Simulation summary

[r²SCAN] Sr2C3 (space group Fdd2), (100) surface plane, SrC termination above C: γ_surf = 1.1 J m⁻²
[r2SCAN+rVV10] Ba5Sb3F (space group I4/mcm), (001) surface plane, half a layer of SbF termination above 2 Ba: γ_surf = 0.7 J m⁻²
[r²SCAN] W3Si4 (space group I4/mmm), (110) surface plane, W3Si4 termination above W3Si4: γ_surf = 2.4 J m⁻²
[r²SCAN] Heusler Ni2NbGa (space group Fm-3m), (111) surface plane, half a layer of Ga termination above Ni: γ_surf = 2.0 J m⁻²
[r²SCAN] ScAl(BO3)2 (space group R-3), (01-12) surface plane, BO termination above 2 O: γ_surf = 1.3 J m⁻²
[r2SCAN+U] NiMnSc2O6 (space group P21/c), (001) surface plane, half a layer of Sc2O2 termination above O: γ_surf = 2.2 J m⁻²
[r2SCAN+rVV10] AgNbO(SeO3)2 (space group Cmcm), (310) surface plane, OSe (out of O2Se) termination above 2 O, half a layer of Ag, Se, 2 O, O (out of O2Se) and Nb2O2: γ_surf = 0.4 J m⁻²
[r2SCAN+rVV10] ScSiTe3 (space group P-31m), (0001) surface, ending in 3 Te over Si: γ_surf = 0.1 J m⁻²